Rh2ScZr6 in C2/m
functional: DFT-r2SCAN
mean Bader effective charge Q_B of Sc: 1.40 e
mean Bader effective charge Q_B of Zr: 0.48 e
mean Bader effective charge Q_B of Rh: -2.15 e

MnPRbS4 in I4/mcm
functional: r²SCAN+rVV10
m_e* in the ab plane: 2.4 m₀
electron mass parallel to the c-axis: 0.75 m₀

La2ZnSi3 in Fmmm
functional: DFT-r2SCAN
La 5d PDOS per atom integrated over occupied states: 2.4
DOS-weighted average of E − E_F over occupied La 5d states: -2.35 eV
La 4f PDOS per atom integrated over occupied states: 0.1
DOS-weighted average of E − E_F over occupied La 4f states: -2.01 eV
Zn 3d PDOS per atom integrated over occupied states: 9.9
DOS-weighted average of E − E_F over occupied Zn 3d states: -8.15 eV

AsGeMnO in P4/nmm
functional: r²SCAN+rVV10
manganese electric field gradient (V_zz): 1.16 ×10²¹ V/m²
EFG asymmetry parameter η at the Mn site: 0.00
magnitude of the Mn quadrupole coupling constant: 9.25 MHz
max. NQR freq. (Mn): 2.78 MHz
germanium electric field gradient (V_zz): -9.36 ×10²¹ V/m²
EFG asymmetry parameter η at the Ge site: 0.00

Ag2FeO4Sc in P-3m1
functional: r²SCAN+U
magnitude of the Sc quadrupole coupling constant: 15.0 MHz
max. NQR freq. (Sc): 3.22 MHz

AgAu10Ga2 in Fmmm
functional: DFT-r2SCAN
⟨ε_2^inter⟩ (800–2500 nm): 44

Cr3O8P2 in P21/c
functional: r²SCAN+U
effective mass of holes along c*: 10 m₀
hole effective mass along the a axis: 28 m₀

Pt8Rh2Zr in C2/m
functional: DFT-r2SCAN
μ_0M: 0.16 T
spin polarization P at the Fermi energy: -1 %